{"compound": "Hf2Mo2CN3", "space_group": "P-6m2, hexagonal", "method": "LAK", "remark": "doubtful: it includes the strain energy of another functional's geometry", "formation energy [eV/atom]": -0.7}
{"compound": "zinc gallium aluminum oxide Zn2GaAl3O8", "space_group": "R-3m, rhombohedral", "method": "DFT-PBE", "remark": "doubtful: it includes the strain energy of another functional's geometry", "formation energy [eV/atom]": -2.4}
{"compound": "ordered TiSi0.625Ge0.375", "space_group": "Pm, monoclinic", "method": "DFT-PBE", "remark": "doubtful: it includes the strain energy of another functional's geometry", "formation energy [eV/atom]": -0.5}
{"compound": "titanium bismuth oxide TiBiO3", "space_group": "Pm-3m, cubic", "method": "LAK", "remark": "doubtful: it includes the strain energy of another functional's geometry", "formation energy [eV/atom]": -2.2}
{"compound": "indium aluminum tin arsenide InAlSn4As2", "space_group": "P-6m2, hexagonal", "method": "vdW-DF2", "remark": "doubtful: it includes the strain energy of another functional's geometry", "formation energy [eV/atom]": 0.3}
{"compound": "cesium rubidium lithium iodide CsRbLi4I6", "space_group": "C2/m, monoclinic", "method": "DFT-PBEsol", "formation energy [eV/atom]": -1.6}
{"compound": "tantalum niobium sulfide TaNbS5", "space_group": "P21/m, monoclinic", "method": "MACE-MPA-0 (machine-learned potential)", "remark": "doubtful: it relaxed to a cell whose proportions differ from the given one's by over 8%", "formation energy [eV/atom]": -0.7}
{"compound": "ordered Sc0.8Al0.2N", "space_group": "R-3m, rhombohedral", "method": "PET-MAD-S 1.6 (machine-learned potential)", "formation energy [eV/atom]": -2.0}
{"compound": "calcium lead bromide Ca2PbBr6", "space_group": "P-3m1, trigonal", "method": "DFT-PBE", "formation energy [eV/atom]": -1.7}
{"compound": "SnGe2SiO8", "space_group": "C2/m, monoclinic", "method": "DFT (r2SCAN)", "formation energy [eV/atom]": -2.0}
{"compound": "Nb2CN", "space_group": "Amm2", "method": "DFT-PBE", "remark": "doubtful: it includes the strain energy of another functional's geometry", "formation energy [eV/atom]": -0.8}
{"compound": "ordered HfSe1.25Te0.75", "space_group": "Cm, monoclinic", "system": "ordered Cm structure with 50% unlike-atom pairs", "method": "DFT (r2SCAN)", "remark": "doubtful: it includes the strain energy of another functional's geometry", "formation energy [eV/atom]": -1.3}
{"compound": "KYF4", "space_group": "R-3m", "method": "PET-MAD-S 1.6 (machine-learned potential)", "formation energy [eV/atom]": -4.0}
{"compound": "W2Mg3", "space_group": "Fmmm", "method": "PET-OMAD-S (machine-learned potential)", "formation energy [eV/atom]": 0.4}
{"compound": "ZnFe2Al2O7", "space_group": "C2/c", "method": "PBE+U", "formation energy [eV/atom]": -2.4}
{"compound": "Sc-Ta-Mn compound ScTaMn4", "space_group": "P-6m2, hexagonal", "method": "r2SCAN+rVV10", "remark": "doubtful: it includes the strain energy of another functional's geometry", "formation energy [eV/atom]": 0.1}